| crystal | symmetry | method | calculated band gap [eV] | measured |
|---|---|---|---|---|
| calcium magnesium selenide CaMgSe₂ | P4/mmm | HSE06 | 2.15 | - |
| C16H12F5NO2 | P21 | HSE06 | 3.84 | - |
| intermetallic SrIr₂CuGa₄ | R3̄m | r2SCAN | 0.00 | - |
| aluminum vanadium oxide AlVO₄ | P1̄ | HSE06 | 4.72 | - |
| intermetallic NiPt | Cmmm | HSE06 | 0.00 | Pt0.5Ni0.5 (alloy, disordered fcc, Fm-3m): band gap = 0 eV (a metal, no gap) |
| intermetallic Sr₃Rh₄Zn₄ | I4̄3m | r2SCAN | 0.00 | - |
| MnP₅O₁₅ | P2₁/m | HSE06 | 2.19 | - |
| barium palladium arsenide Ba₂Pd₃As₅ | Ibam | r2SCAN | 0.00 | - |